Simulation summary

- rhombohedral LaAlO3 [R-3c], Hf on Al's site next to a vacancy of La, in its lowest form at each charge: DD-r²SCAN (remark: rough, as the host's stress is far from linear; the supercell may bias an open shell's anisotropy; not checked against measurements) linear strain dependence of the formation energy under in-plane biaxial tension on (001), defect charge -1, Fermi level pinned at the valence band edge -225 meV/%, strain derivative of the defect formation energy for uniaxial stress along [100] (tensile strain positive), charge state -1, EF at the VBM, minimum over defect orientations -174 meV/%, maximum strain derivative of the defect formation energy over orientations, uniaxial tension along [100], charge state -1, Fermi level at the VBM 14 meV/%
- alpha-quartz SiO2 [P3221], N on O's site next to S on O's site, in its lowest form at each charge: HSE06 (remark: not checked against measurements) defect relaxation volume for q = 0 20.0 Å³
- mono-H-terminated diamond(100)-(2×1) with one H per dimer atom, etch step (*C)2(*CH)CH + CF3(g) → (*C)2(*CH)C• + CHF3(g) (CF3• taking H), 1.01 nm² slab model: HSE06-D3(BJ)//r²SCAN+rVV10 (remark: its k-points omit Γ, so the gap may be too wide) vacuum-referenced energy of the slab's lowest unoccupied state after reaction and desorption of any volatile product -1.46 eV
- aqueous oxidation of the Si-Si bond of Si(OH)3-Si(OH)3 (a cluster model of silicon) by peracetic acid, microsolvated by 3 additional H2O, c(etchant) = 1 mol/L, oxidation in multiple steps: ωB97M-V/C-PCM//B3LYP-D4 (remark: this method missed its lab check) ΔG of the reactant complex vs. separated reactants (25 °C) 17.9 kJ/mol, Gibbs free energy of the first transition state (Si-O bond formation) relative to the separated reactants at 25 °C 90.1 kJ/mol, Gibbs free energy of the intermediate (adduct) relative to the separated reactants at 25 °C 77.5 kJ/mol, ΔG(TS2) vs. separated reactants (Si–O formation, Si–Si and O–O scission, H transfer, 25 °C) 88.4 kJ/mol, Gibbs free energy change from the separated reactants to the product complex at 25 °C -589.6 kJ/mol
- beta-Ga2O3 [C2/m], Rh(Ga) defect, charge +1, spin 1/2, on the Ga site with 6 O at a mean 2.00 Å, about Cs symmetry, nucleus: Ga with 4 O at 1.82 to 1.90 Å, 3.34 Å from the atom with the most spin: HSE06 (remark: the isotropic part lacks core polarization) isotropic hyperfine parameter a(⁶⁹Ga) 16.1 MHz, Ga-69 dipolar hyperfine constant A_dip (A∥ = A_iso + 2A_dip) 2.74 MHz
- reaction Ti(CH3)Cl3(g) + 2 SiHCl3(g) + 4 H2(g) → TiSi2(s) + CH4(g) + 9 HCl(g): optB88-vdW//rev-vdW-DF2 (remark: this method missed its lab check, putting depositions too far uphill) reaction energy from total electronic energies 6.47 eV, ΔrG at 200 °C, pi = 1 bar for every gas 4.70 eV, ΔrG at 300 °C, pi = 1 bar for every gas 4.32 eV, ΔrG at 400 °C, pi = 1 bar for every gas 3.94 eV
- Pt at the coincidence interface of Mo(110) with O-terminated α-quartz SiO2(0001), one solute atom per 1.19 nm², matched at 17:6 surface cells, rotated by 4.7°, SiO2 strained by -0.9% and -4.3%: r2SCAN (remark: not checked against measurements; an idealized interface, with no sites tried inside the SiO2; the partner has distorted) energy change on moving the solute from a substitutional site in bulk Mo to the most stable segregation site -1.34 eV
- Si-I, nearest-neighbor Au(Si)–Ga(Si) pair, charge 0, spin 1, about C3v symmetry, nucleus: Si with 3 Si at 2.34 to 2.36 Å and 1 Au at 2.42 Å, 2.42 Å from the atom with the most spin, mean of 3 alike: PBEsol on HSE06 geometries (remark: the ground state is unsure) Voronoi atomic spin population ρ 0.200 electrons